DFT results

Formula; Case; Theory; Remark; ¹⁷O NMR quadrupolar coupling parameter C_Q [MHz]
reduced-density amorphous InGaZnO4 (ρ = 4.75 g cm⁻³); O atom (bonded to 1 Ga and 3 Zn at 1.81 to 2.32 Å), pristine, quenched model 3; LAK on r2SCAN geometries; "such values missed their lab check; a learned potential made the glass"; 2.90